First-principles data

crystal & space group & system & functional & remark & mean electron effective mass [m_e] & observed \\
\hline
Ba2AlTaO6 & No. 123 & - & rSCAN & doubtful & 0.45 & - \\
ScGa2AlN4 & No. 156 & - & DFT (PBE) & - & 0.26 & - \\
ordered In0.5Ga1.5O3 & No. 8 & under 3 GPa & DFT (PBEsol) & - & 0.21 & - \\
2H-GaAs & - & - & DFT (r2SCAN) & - & 0.05 & GaAs (F-43m): electron mass 0.068 m_e (Γ valley) \\